DFT results

Cs2K2ZnP2 (cesium potassium zinc phosphide) (R-3m); r2SCAN+rVV10; formation energy -0.50 eV atom⁻¹
K-Au-Bi compound K3Au3Bi2 (R-3m); r2SCAN+rVV10, averaged at 300 K; avg. mh* 0.50 m0